Simulation summary

DFT (r2SCAN) predicts that a Na atom occupying a Li lattice site in LuLi2KSb2 (space group P-3m1, trigonal) (1-in-18 replacement) has an energy of substitution of 0.49 eV.
DFT (PBEsol) gives GaTi3(111) surface (space group Pm-3m, cubic) (film thickness 11.5 Å) a WF of 4.35 eV.